According to r2SCAN+DMFT at 600 K with a fixed double counting, Mo15S19 in P6_3/m has a magnetic-ion contribution to the states at the poorer edge of the DMFT gap (0 if there is no gap or a wide band sets it) of 0.00 %.